DFT results

* YBiS in P4/nmm: r²SCAN ΔE_f -1.45 eV per atom